{"compound": "vacancy-compensated Sc-doped Pca2₁ HfO2, Sc on 6.25% of cation sites and vacancies on 1.56% of O sites", "system": "film orientation (111), biaxial strain +3%, one Hf30Sc2O63 SQS, switching path: uniform, via tetragonal", "method": "r2SCAN+rVV10", "remark": "the tetragonal structure is distorted", "transition-state cell volume normalised by the number of cation sites [Å3]": 33.93, "calculated Eg (at the transition state) [eV]": 4.3}